Simulation summary

Formula, Space group, System, Method, Result
Hf2MoSe3Te3, "P3m1, no. 156", in the MoW2Se3Te3 lattice, hybrid DFT (HSE06), DOS near EF (about ±0.2 eV) 0.229 states/eV per atom
WRu intermetallic, "Pmma, no. 51", -, DFT (r2SCAN), DOS near EF (about ±0.2 eV) 0.987 states/eV per atom; average vF 3.968 10⁵ m/s
aluminum gold boride (AlAuB4), "P6/mmm, no. 191", pressurized to 6 GPa, MS2, DOS near EF (about ±0.2 eV) 0.118 states/eV per atom
Mg2AlSi2, Immm, +0.8% uniaxial strain along [010], DFT (r2SCAN), DOS near EF (about ±0.2 eV) 0.314 states/eV per atom; strain energy 0.733 meV atom⁻¹; uniaxial normal stress (compression negative) 1.474 GPa